DFT results

According to r2SCAN on HSE06 geometries, the scandium–tantalum complex (Sc<sub>Hf</sub>–Ta<sub>Hf</sub>) in baddeleyite-type HfO<sub>2</sub> (charge -1, spin 1/2, about C1 symmetry, nucleus: Hf with 7 O at 2.01 to 2.27 Å, 4.01 Å from the atom with the most spin) (remark: hardly checked against measurements for such a metal; the isotropic part lacks core polarization) has an isotropic component of the ¹⁷⁷Hf hyperfine tensor of 5.20 MHz and a ¹⁷⁷Hf dipolar HFC A<sub>dip</sub> (A∥ = A<sub>iso</sub> + 2A_dip) of 0.32 MHz.